Within r2SCAN+rVV10, averaged at 300 K, KSb (space group #14) is found to have a direction-averaged hole mass of 2.06 m_e.
Within r2SCAN, LiPdH₂ (space group #123) is found to have a cell volume per atom of 8.8 Å³/atom.
Within r2SCAN, CrAlB (space group #63) (non-spin-polarized) is found to have a cell volume per atom of 10.1 Å³/atom.
KAg₃S₂ (space group #164) was studied in HSE06, where its E_form equals -0.48 eV/atom.